Computed values

DD-PBE0 run on K₂CO₃ (#193) finished: calculated band gap Eg = 8.4 eV
AM05 run on tetragonal GeO₂, -2% uniaxial strain along [001] finished: energy relative to the unstrained structure = 5.265 meV atom⁻¹, uniaxial stress σ (positive in tension) = -8.941 GPa